DFT results

At the MACE-MPA-0+D3(BJ) (machine-learned potential) level, NbTeSeI$_{2}$ (space group No. 12) shows a formation enthalpy of -0.69 eV atom⁻¹. According to optB86b-vdW, a Ti dopant on a Zr site in Al$_{3}$Au$_{2}$IrZrHf$_{2}$ (space group No. 38) (substituted fraction x = 1/4) has a density of electronic states g(E) within roughly 0.4 eV on either side of the Fermi level of 0.572 states/eV per atom. According to DFT-HSE06, TiAg$_{2}$MgS$_{4}$(100) (space group No. 82) (thickness t = 14.1 Å) has a valence band maximum below the vacuum level of 6.56 eV. At the DFT-r2SCAN level, a W dopant on a Cu site in 3R-CuLaO$_{2}$ (substituted fraction x = 1/8) (remark: doubtful: differences from other cells or methods may come from unequal k-meshes, smearings or other settings) shows a maximum local spin moment of 0.459 μ_B. According to r²SCAN+SOC, Pd$_{6}$Ge$_{2}$S (space group No. 189) (remark: doubtful: it includes the strain energy of another functional's geometry) has a formation enthalpy of -0.39 eV atom⁻¹. At the DFT-PBEsol level, a neutral La-on-Cu antisite (4-fold site) in La2PdCu3Al4 (space group P-4m2) (40-atom cell, from the pure elements) shows an energy of formation of 1.23 eV. According to DFT-HSE06, BeMgSe$_{2}$(010) (space group No. 8) (thickness t = 5.8 Å) has an E$_{vac}$ − E$_{CBM}$ of 3.21 eV. According to DFT-PBEsol, BaInGaO4 (space group Imma) (remark: doubtful: the cell and its end members may not have kept one structure) has an E$_{mix}$ (ref. BaIn$_{2}$O$_{4}$ and BaGa$_{2}$O$_{4}$, both Fd$\bar{3}$m) of -0.409 meV/atom. According to DFT-HSE06, a Na dopant on a Li site in CdLiRbS$_{2}$ (space group No. 119) (substituted fraction x = 1/5) has a calculated max. energy gap near E$_{F}$ of 2.947 eV and a calculated E$_{LUMO}$ − E$_{HOMO}$ of 2.947 eV. At the DFT-r2SCAN level, CrRb$_{3}$H$_{6}$(110) (space group No. 225) (thickness t = 12.3 Å) shows an E$_{vac}$ − E$_{CBM}$ of 1.20 eV. According to DFT-HSE06, a neutral Y-site vacancy in GaAu$_{2}$Y$_{3}$Mg$_{3}$ (space group No. 189) (27-atom simulation cell, with respect to the elemental phases) (remark: doubtful: it includes the strain energy of another functional's geometry) has an energy of formation of 2.83 eV. At the PET-MAD-S 1.6 (machine-learned potential) level, SnZr$_{4}$C$_{2}$Se (space group No. 187) shows a volume per atom of 17.3 Å3/atom. At the PET-OMAD-S (machine-learned potential) level, a Ga dopant on a Ge site (site 4 of 4) in Ge$_{4}$SSe$_{3}$ (space group No. 4) (substituted fraction x = 1/16) (remark: doubtful: it includes the strain energy of another functional's geometry) shows an energy of substitution of -0.05 eV. According to MS1, ringwoodite (Mg$_{2}$SiO$_{4}$) has a calculated max. energy gap near E$_{F}$ of 5.874 eV and a calculated E$_{LUMO}$ − E$_{HOMO}$ of 5.874 eV. Measurements on Mg2SiO4 (forsterite, Pnma) find an optical gap of 7.5 eV (single crystal, onset of absorption, possibly excitonic, band gap may be higher, optical transmission). According to DFT-r2SCAN, Ni$_{2}$Ge (space group No. 194) has a density of electronic states g(E) within roughly 0.4 eV on either side of the Fermi level of 0.556 states/eV per atom. According to DFT-HSE06, BiCoTlCl$_{6}$ (space group No. 149) has a magnetic moment per atom of 0.33 Bohr magnetons per atom. According to HISS, Ag$_{2}$BaBSe$_{4}$ (space group No. 121) has a density of electronic states g(E) within roughly 0.2 eV on either side of the Fermi level of 0.345 states/eV per atom. According to DFT-r2SCAN, NpOS(100) (space group No. 129) (thickness t = 3.7 Å) (remark: doubtful) has a calculated energy band gap of 0.00 eV. According to DFT-r2SCAN, CuNi$_{2}$Co$_{4}$ (space group No. 156) has a formation enthalpy of 0.01 eV atom⁻¹. At the r²SCAN+SOC level, neutral antisite Ta on the Al sublattice in Al$_{2}$Ta$_{5}$TiC$_{4}$ (space group No. 164) (48-atom simulation cell, with respect to the elemental phases) (remark: doubtful: it includes the strain energy of another functional's geometry) shows an energy of formation of 1.20 eV. According to DFT-HSE06, W$_{2}$LuYN$_{6}$ (space group No. 15) has an E$_{mix}$ (ref. YWN$_{3}$ and LuWN$_{3}$, both C2/c) of 8.778 meV/atom. According to PET-OMat-S (machine-learned potential), CaBa$_{5}$Si$_{12}$ (space group No. 12) (two widely spaced dopants) (remark: doubtful: the result may have an error that comes from the set-up or the analysis) has a pair interaction energy E$_{int}$ (negative values indicate attraction) of -0.009 eV. At the DFT-r2SCAN level, ilmenite-type MgGeO$_{3}$ (space group No. 148) shows a formation enthalpy of -2.34 eV atom⁻¹. Measurements on MgGeO3 (phase not stated) find a formation enthalpy of -1208.3 kJ/mol (298 K). At the DFT-PBEsol level, FeIrPt6 (space group I4/mmm) shows a C$_{13}$ of 220.8 GPa, a C$_{33}$ of 391.9 GPa, a C$_{44}$ of 119.6 GPa, a maximum local spin moment of 3.192 μ_B, a Hill-averaged Poisson ratio of 0.330 and an aggregate compressional wave velocity V$_{P}$ of 4.595 km/s.